According to rev-vdW-DF2//r²SCAN+rVV10, the reaction O-H* + TiCl4 → O-TiCl3* + HCl (first ligand exchange) on Si0.5Ge0.5(100), with OH on each dimer's Si and H on its Ge, on alternate sides of the row (1.22 nm² cell) (remark: r2SCAN+rVV10 missed its lab check on barriers; one random arrangement of the alloy) has an activation barrier (from the adsorbed state) of 0.50 eV, a transition-state energy (relative to the separated reactants) of -0.23 eV, a reverse barrier (from the adsorbed products) of 0.36 eV and an overall barrier (largest rise from any state to a later one, desorption included) of 0.50 eV.

At the HISS level, an interstitial H defect in the near-interface region of a HfO2/SiO2/Si0.75Ge0.25(001) stack with the Si0.75Ge0.25 strained to match Si (0.3 Å into the amorphous SiO2 from interface 4, the lower (001) face of Si0.75Ge0.25 against SiO2, bonded to 1 O at charge +1, bonded to 1 Si at charge -1) (remark: one site in one model; one charge is only metastable; its rebonding leaves an atom further out short of a bond; its depth differs with its charge; the same calculation in HSE06 missed its lab check) shows a transition level above valence band of Si0.75Ge0.25 (+1/0) of 1.19 eV.